Simulation summary

Compound, Case, Functional, Remark, Result
"NH2/NH-terminated amorphous Si3N4 (4.3 NH2/nm², 4.3 NH/nm²)", "reaction [CHO2]* + MoO2Cl2 → Cl* + [CHO2]MoO2Cl at a full inhibitor layer of HCOOH (bound by HCOOH + NH2* → CHO2* + NH3; 4.3 per nm²), less one molecule per cell,, supercell area of 1.16 nm²", HSE06-D3(BJ)//r2SCAN+rVV10, not checked against measurements; its edge-sharing tetrahedra may be unusually reactive; one patch of a glass that a learned potential made; the slab has a lower form, energy change of reaction from isolated reactants to adsorbed products -0.26 eV
bond-breaking step that turns adsorbed CHOH into adsorbed HCO plus hydrogen adatom on Co/Si-terminated CoSi2(110), -, optB88-vdW//rev-vdW-DF2, not checked against measurements, reaction energy for separately adsorbed reactants and products -0.40 eV
the reaction RuCp(CO)2* → RuCp(CO)* + CO* on Ru(0001), -, RPBE//rev-vdW-DF2, this method puts whole depositions too far uphill, reaction energy for separately adsorbed reactants and products -0.36 eV
decomposition of surface-bound NH3 to surface-bound NH2 and H on Mo(110) with 2.9 coadsorbed (CH3)3CN per nm², A = 1.75 nm², rev-vdW-DF2, not checked against measurements, reaction energy for separately adsorbed reactants and products -1.01 eV
ALD surface step H2* + Cl* → HCl* + H* on Rh(111) with 4.0 nm⁻² of preadsorbed Cl, A = 1.01 nm², rev-vdW-DF2, not checked against measurements; an adsorbed state may be short-lived, reaction energy for separately adsorbed reactants and products 0.69 eV
the reaction ScCpCl* → Sc(Cp)* + Cl* on Al/Sc-terminated Al3Sc(111), -, r2SCAN+rVV10//rev-vdW-DF2, this method puts whole depositions too far uphill, reaction energy for separately adsorbed reactants and products 0.74 eV
otherwise hydrogen-covered (110) surface of silicon, "reaction F* + H* → HF(g) (recombinative desorption) at two bonded surface atoms (Si-F and Ge-H), simulation cell of area 1.25 nm²", HSE06-D3(BJ)//r2SCAN+rVV10, not checked against measurements, "reaction energy ΔE with the products at infinite separation 2.71 eV; reaction energy (to the adsorbed products, before desorption) 2.49 eV; ΔE for desorption of the volatile product 0.22 eV"
reaction Ir(EtCp)* + H* → Ir* + EtCpH* on Ir(211), EtCpH: 1-ethylcyclopentadiene, r2SCAN+rVV10//rev-vdW-DF2, this method puts whole depositions too far uphill, reaction energy for separately adsorbed reactants and products 0.47 eV